First-principles data

According to DFT-PBEsol, Co2Ag2In3Al3 (space group #6) ((001) in-plane biaxial strain of -4.5%) has a density of states within about 0.2 eV of the Fermi level of 0.400 states/eV per atom and a mean in-plane stress, positive in tension of -5.730 GPa.
According to DFT-PBE, Pd2Ni3 (space group #166) has a volume of 12.9 Å³/atom.
According to DFT (LDA), HfNb2TiO8 (space group #6) (uniaxial strain ε = +2.4% along [100]) has a density of states within about 0.4 eV of the Fermi level of 0.433 states/eV per atom.
According to DFT (LDA), GeTiCSn (space group #25) has a density of states within about 0.2 eV of the Fermi level of 0.608 states/eV per atom.
At the DFT-PBEsol level, BiIn3O6 (space group R3) (-1% biaxial strain in the (0001) plane) shows a lattice constant a of 5.587 Å, a lattice constant c of 14.89 Å, a density of 8.040 g/cm³, a mean distance to the nearest neighbour of 2.148 Å, a shortest distance from In to its first shell of neighbours of 2.113 Å and a longest distance from In to its first shell of neighbours of 2.250 Å.
At the HSE06@PBE level, Mo2SeTe3 (space group #156) (uniaxial strain ε = +1% along [0001]) shows a computed smallest direct gap of 1.249 eV.
At the revPBE+D3(BJ) level, Ba2PSbS6 (space group #225) (remark: doubtful: it includes the strain energy of another functional's geometry) shows a formation energy of -1.04 eV/atom.
According to BLYP, double perovskite Ba2ScNbO6 has a volume of 14.8 Å³/atom.
At the PBE+D4 level, a nanosheet of As2Te2Se shows a computed band gap of 0.95 eV.
At the DFT-PBEsol level, CoO (space group #160) ((0001) in-plane biaxial strain of -3%) (remark: doubtful) shows an energy relative to the unstrained cell of 12.67 meV/atom.
At the PET-MAD-S 1.6 (machine-learned potential) level, Nb2CN (space group #166) (uniaxial strain ε = +1.6% along [0001]) shows a volume of 11.2 Å³/atom.
At the DFT-PBE level, CoCu (space group P3m1) (-1% biaxial strain in the (0001) plane) shows a strain normal to the (0001) plane of 0.599 %.